DFT results

Formula  Symmetry  Theory  Mean nearest-neighbour (NN) distance of gallium for a coordination number of 4 [Å]  Mean nearest-neighbour (NN) distance of scandium for a coordination number of 4 [Å]
ordered Sc<sub>0.5</sub>Ga<sub>0.5</sub>N  No. 8  DFT (PBEsol)  1.985  2.096